With PBEsol, we obtain for the (10-10) surface of hcp Ag (P63/mmc) (7.4 Å film) a surface energy σ of 1.03 J m-2. In the lab, Ag (Fm-3m) shows a mean surface energy of 1.14 J/m².